Calculated properties

We ran r2SCAN on r2SCAN+rVV10 geometries on a V atom (in Cl2H2NV; bonded to N and 2 Cl, and to O of the surface) of the adsorbed product of the step O-VCl3* + NH3 → O-VCl2(NH2)* + HCl (earlier: VCl4 binds at O-H and loses Cl as HCl) on OH-terminated α-cristobalite SiO$_{2}$(101) bearing 4.9 single Si–OH groups per square nanometer (areal coverage of 0.61 per square nanometer) (remark: the product may have lower forms) and found that its ground-state Bader charge of V is 1.92 e and its m$_{spin}$ at the V site (ground state) is 1.02 μB.